Calculated properties

When thermal ALD of W on W(110) from W((CH3)3CN)2(N(CH3)2)2, then chd (doses: 10 Pa for 2 s then 100 Pa for 10 s, with 5 s purges, chd: 1,3-cyclohexadiene) is calculated with a mean-field microkinetic model on rev-vdW-DF2 (worse than guessing on published processes) (remark: this model missed its lab check; the model has no sink for the precursor's carbon, so any that stays limits growth; no growth of W, with solid WC favoured; that may be false, as this functional puts deposition too far uphill), the net W growth per cycle at 300 °C is 0.00 atoms/nm² and the net W growth per cycle at 400 °C is 0.00 atoms/nm².